Calculated properties

silanol-terminated SiO2(101) in the α-cristobalite structure, αOH = 4.9 OH/nm² (single silanols only), reaction O-SiMe3* + HfCl4 → O-HfCl3* + SiMe3Cl (inhibitor's displacement; following O-H* + SiMe3(NMe2) → O-SiMe3* + HNMe2; the grafted Si is bonded to one O of the surface), slab model with a 1.63 nm² lateral cell | r2SCAN+rVV10 | Bader charge of the reacting O atom at the transition state -1.55 e | Bader charge of the reacting Si atom at the transition state 2.81 e | Bader charge of the reacting Hf atom at the transition state 2.56 e | Bader charge of the reacting Cl atom at the transition state -0.65 e